Simulation summary

[rev-vdW-DF2 on r2SCAN+rVV10 geometries] non-crystalline Hf2Si2O5N2, reaction Si-N + HCl → Si-Cl + H-N of one molecule with one Si-N bond, for the bond with the lowest-energy transition state found (remark: barely checked against measurements; a learned potential made the glass; probably about 0.2 eV too low, to judge by coupled cluster on molecules; the search is unsure in glasses with a metal; the molecule may have easier ways to react; the attacked bond doesn't fully break; includes the molecule's move from another atom, where it may react more easily): activation barrier (from the molecule's lowest state beside the bond) = 0.52 eV